DFT results

| Formula | Symmetry | Case | Theory | Remark | Result |
|---|---|---|---|---|---|
| orthorhombic Y2ZrCo2(100) surface | Immm | 7.5 Å film | PBEsol | - | γ_surf 1.54 J/m^2 |
| rhombohedral InAl6P4As3 | R3m | - | r2SCAN | - | unit cell dimension a 3.975 Å; cell length c 68.28 Å |
| orthorhombic In4Fe3RuGa4 | Imm2 | - | PBEsol | - | mean nearest-neighbour (NN) distance of iron for a coordination number of 14 2.911 Å |
| rhombohedral Cs2InBiI6 | R3 | - | r2SCAN | doubtful | ΔH_f -1.22 eV per atom |